| crystal | method | remark | result |
|---|---|---|---|
| H interstitial in low-density amorphous InGaZnO4 (4.75 g/cm³) | HISS | a learned potential made the glass; not checked against measurements | std. dev. among sites of the +1/-1 transition energy level (only hydride sites kept for q = -1) 0.19 eV |
| Cl_O in amorphous In-Ga oxide (In:Ga = 3:1) | HISS | a learned potential made the glass; not checked against measurements; some sites trap no further electrons; some of its traps are shallow in r2SCAN, and may ionise in a larger cell | spread (1σ) of the +1/-1 defect transition level over sites 0.41 eV |
| single F-for-O substitution in an amorphous oxide with cation composition In:Ga:Zn = 5:1:6 | HISS | a learned potential made the glass; not checked against measurements; some sites trap no further electrons; some of its traps are shallow in r2SCAN, and may ionise in a larger cell | spread (1σ) of the +1/-1 defect transition level over sites 0.30 eV |
| doubly H-occupied O vacancy in amorphous indium gallium oxide (In/Ga = 1/2) | r2SCAN | a learned potential made the glass; not checked against measurements; the RPA puts such levels lower in energy | spread (1σ) of the +2/0 defect transition level over sites 0.27 eV; site-to-site standard deviation of the +2/0 thermodynamic transition level, allowing any energy-lowering hop in each charge state 0.22 eV |
| H_O (one H on an O site) in amorphous In-Ga-Zn oxide with In:Ga:Zn = 5:1:3 | r2SCAN | a learned potential made the glass; not checked against measurements; the RPA puts such levels lower in energy; leaves out sites that trap nothing; some of its traps are shallow in r2SCAN, and may ionise in a larger cell | spread (1σ) of the +1/-1 defect transition level over sites 0.23 eV; site-to-site standard deviation of the +1/-1 thermodynamic transition level, allowing any energy-lowering hop in each charge state 0.28 eV |
| H interstitial in amorphous In-Ga-Zn-O (In:Ga:Zn = 3:2:1) | DD-PBE0 | a learned potential made the glass; not checked against measurements; some of its traps are shallow in r2SCAN, and may ionise in a larger cell | spread (1σ) of the +1/-1 defect transition level over sites 0.21 eV; site-to-site standard deviation of the +1/-1 thermodynamic transition level, allowing any energy-lowering hop in each charge state 0.19 eV |
| N_O in amorphous In-Zn oxide (In:Zn = 1:1) | r2SCAN | a learned potential made the glass; not checked against measurements, and a related check on crystals missed | spread (1σ) of the +1/-1 defect transition level over sites 0.20 eV; σ[ε(+1/-1) − EV] over sites 0.25 eV |
| single N-for-O substitution in an amorphous oxide with cation composition In:Ga:Zn = 2:2:1 | DD-PBE0 | a learned potential made the glass; not checked against measurements, and a related check on crystals missed | spread (1σ) of the +1/-1 defect transition level over sites 0.20 eV; σ[ε(+1/-1) − EV] over sites 0.22 eV |
| F on O's site in amorphous In-Ga-Zn oxide (In:Ga:Zn = 1:1:2) | HSE06 (relaxed in HSE06) | a learned potential made the glass; not checked against measurements; some of its traps are shallow in r2SCAN, and may ionise in a larger cell | spread (1σ) of the +1/-1 defect transition level over sites 0.31 eV |
| vacant O site in amorphous In–Ga–Zn oxide (In:Ga:Zn = 4:2:3) | HSE06 (relaxed in HSE06) | a learned potential made the glass; not checked against measurements; the RPA puts such levels lower in energy; leaves out sites that trap nothing; some of its traps are shallow in r2SCAN, and may ionise in a larger cell | spread (1σ) of the +2/0 defect transition level over sites 0.38 eV; site-to-site standard deviation of the +2/0 thermodynamic transition level, allowing any energy-lowering hop in each charge state 0.30 eV |
| V_O filled by two H in amorphous In-Ga-Zn-O, In:Ga:Zn = 1:1:4 | DD-PBE0 | a learned potential made the glass; not checked against measurements | spread (1σ) of the +2/0 defect transition level over sites 0.21 eV; site-to-site standard deviation of the +2/0 thermodynamic transition level, allowing any energy-lowering hop in each charge state 0.22 eV |
| N on O's site in amorphous In-Ga oxide (In:Ga = 1:1) | r2SCAN | a learned potential made the glass; not checked against measurements, and a related check on crystals missed | spread (1σ) of the +1/-1 defect transition level over sites 0.34 eV; σ[ε(+1/-1) − EV] over sites 0.35 eV |